{"formula": "Zr₃Fe₄Si₄ (zirconium iron silicide)", "sg": "Immm", "xc": "r²SCAN", "dNN(Fe–Si) [angstrom]": 2.37, "dNN(Zr–Si) [angstrom]": 2.77}
{"formula": "C₁₈H₁₈N₈Pd", "sg": "P-1", "xc": "r²SCAN+rVV10", "dNN(C–H) [angstrom]": 1.08, "dNN(C–N) [angstrom]": 1.34, "N–N nearest-neighbor distance [angstrom]": 1.34, "dNN(Pd–N) [angstrom]": 1.99}
{"formula": "CaCm2Te4", "sg": "P2/m", "xc": "r²SCAN+rVV10", "shortest Cm–Te bond length [angstrom]": 3.08, "dNN(Ca–Te) [angstrom]": 3.12}
{"formula": "SrCu₂Se₂ (strontium copper selenide)", "sg": "Pnma", "xc": "r²SCAN", "dNN(Cu–Se) [angstrom]": 2.44, "dNN(Sr–Se) [angstrom]": 3.06}
{"formula": "CeIr₂Si (cerium iridium silicide)", "sg": "I4₁/amd", "xc": "r²SCAN", "dNN(Ir–Si) [angstrom]": 2.37, "dNN(Ce–Ir) [angstrom]": 3.04}
{"formula": "Na₂Ni₃Se₄ (sodium nickel selenide)", "sg": "Fmmm", "xc": "r²SCAN", "dNN(Ni–Se) [angstrom]": 2.30, "dNN(Na–Se) [angstrom]": 3.24}
{"formula": "In₂Na₂Te₃S", "sg": "C2", "xc": "r²SCAN+rVV10", "dNN(In–S) [angstrom]": 2.48, "dNN(Na–S) [angstrom]": 2.75, "dNN(In–Te) [angstrom]": 2.78}
{"formula": "Y₂ZnC (yttrium zinc carbide)", "sg": "P6₃/mmc", "xc": "r²SCAN", "dNN(Y–C) [angstrom]": 2.49, "dNN(Y–Zn) [angstrom]": 3.16}
{"formula": "Fr₂NaMoCl₆ (francium sodium molybdenum chloride)", "sg": "Fm-3m", "xc": "r²SCAN+U+rVV10", "dNN(Mo–Cl) [angstrom]": 2.48, "dNN(Na–Cl) [angstrom]": 2.75, "dNN(Fr–Cl) [angstrom]": 3.70}
{"formula": "Ag₃Pd₃GaO₈ (silver palladium gallium oxide)", "sg": "C2/m", "xc": "r²SCAN", "dNN(Ga–O) [angstrom]": 1.97, "dNN(Pd–O) [angstrom]": 1.99, "dNN(Ag–O) [angstrom]": 2.07}
{"formula": "CuTi5S10", "sg": "P-1", "xc": "r²SCAN", "dNN(Ti–S) [angstrom]": 2.38, "dNN(Cu–S) [angstrom]": 2.46}
{"formula": "KBC₉N₃F₅", "sg": "P2₁/c", "xc": "r²SCAN", "dNN(C–N) [angstrom]": 1.15, "dNN(C–F) [angstrom]": 1.33, "C–C nearest-neighbor distance [angstrom]": 1.38, "dNN(B–C) [angstrom]": 1.59, "dNN(K–N) [angstrom]": 2.85}
{"formula": "Ba₂NbS₄ (barium niobium sulfide)", "sg": "I4/mmm", "xc": "r²SCAN+rVV10", "dNN(Nb–S) [angstrom]": 2.40, "dNN(Ba–S) [angstrom]": 3.08}
{"formula": "BaSrS₂ (barium strontium sulfide)", "sg": "R3m", "xc": "r²SCAN+rVV10", "dNN(Sr–S) [angstrom]": 3.02, "dNN(Ba–S) [angstrom]": 3.15}
{"formula": "intermetallic Sr₅AgAu", "sg": "P2₁/m", "xc": "r²SCAN", "dNN(Sr–Au) [angstrom]": 3.15, "dNN(Sr–Ag) [angstrom]": 3.26}
{"formula": "intermetallic SrLaIn₆", "sg": "P4/mmm", "xc": "r²SCAN", "In–In nearest-neighbor distance [angstrom]": 3.38, "dNN(La–In) [angstrom]": 3.38, "dNN(Sr–In) [angstrom]": 3.39}
{"formula": "intermetallic Ta₅FeRu₆", "sg": "Immm", "xc": "r²SCAN", "dNN(Ta–Ru) [angstrom]": 2.62, "dNN(Fe–Ru) [angstrom]": 2.79}
{"formula": "intermetallic MnRh₃Al₂", "sg": "P-3m1", "xc": "r²SCAN", "dNN(Rh–Al) [angstrom]": 2.57, "dNN(Mn–Rh) [angstrom]": 2.60}
{"formula": "Rh₃In₂Se₂ (rhodium indium selenide)", "sg": "R-3m", "xc": "r²SCAN", "dNN(Rh–Se) [angstrom]": 2.39, "dNN(Rh–In) [angstrom]": 2.84}
{"formula": "Li₃Cu₄CrO₈ (lithium copper chromium oxide)", "sg": "C2/m", "xc": "r²SCAN+U", "dNN(Cu–O) [angstrom]": 1.90, "dNN(Cr–O) [angstrom]": 1.97, "dNN(Li–O) [angstrom]": 2.02}
{"formula": "In₂SiF₆", "sg": "P6₃mc", "xc": "r²SCAN", "dNN(Si–F) [angstrom]": 1.70, "dNN(In–F) [angstrom]": 2.80}
{"formula": "MgCuAs2", "sg": "Fmmm", "xc": "r²SCAN", "As–As nearest-neighbor distance [angstrom]": 2.42, "dNN(Cu–As) [angstrom]": 2.51, "dNN(Mg–As) [angstrom]": 2.74}
{"formula": "Sc2IO6", "sg": "P42/mnm", "xc": "r²SCAN", "dNN(I–O) [angstrom]": 1.99, "dNN(Sc–O) [angstrom]": 2.10}
{"formula": "AcBeUN3", "sg": "P21/m", "xc": "r²SCAN", "dNN(Be–N) [angstrom]": 1.68, "dNN(U–N) [angstrom]": 2.22, "dNN(Ac–N) [angstrom]": 2.65}
{"formula": "Ag₂SiF₈", "sg": "C2/m", "xc": "r²SCAN", "dNN(Si–F) [angstrom]": 1.68, "dNN(Ag–F) [angstrom]": 2.04}
{"formula": "PrPm₃Sm₂N₆ (praseodymium promethium samarium nitride)", "sg": "C2/m", "xc": "r²SCAN", "dNN(Pm–N) [angstrom]": 2.52, "dNN(Sm–N) [angstrom]": 2.54, "dNN(Pr–N) [angstrom]": 2.58}
{"formula": "intermetallic MgAg₄", "sg": "I4/m", "xc": "r²SCAN", "Ag–Ag nearest-neighbor distance [angstrom]": 2.90, "dNN(Mg–Ag) [angstrom]": 2.91}
{"formula": "intermetallic Y₁₂Ni₆Ga", "sg": "Im-3", "xc": "r²SCAN", "Ni–Ni nearest-neighbor distance [angstrom]": 2.35, "dNN(Y–Ni) [angstrom]": 2.67, "dNN(Y–Ga) [angstrom]": 3.44}
{"formula": "intermetallic ZrVRh₆", "sg": "P4/mmm", "xc": "r²SCAN", "Rh–Rh nearest-neighbor distance [angstrom]": 2.64, "dNN(V–Rh) [angstrom]": 2.64, "dNN(Zr–Rh) [angstrom]": 2.72}
{"formula": "RbFeVSe₃ (rubidium iron vanadium selenide)", "sg": "P2₁/m", "xc": "r²SCAN", "dNN(Fe–Se) [angstrom]": 2.38, "dNN(V–Se) [angstrom]": 2.57, "dNN(Rb–Se) [angstrom]": 3.37}
{"formula": "LaCuTa2O7Br", "sg": "P4/mmm", "xc": "r²SCAN", "dNN(Ta–O) [angstrom]": 1.78, "dNN(Cu–O) [angstrom]": 1.83, "dNN(La–O) [angstrom]": 2.66, "dNN(Cu–Br) [angstrom]": 2.75}
{"formula": "KH₃F₄", "sg": "R-3c", "xc": "r²SCAN", "dNN(H–F) [angstrom]": 0.98, "dNN(K–F) [angstrom]": 2.70}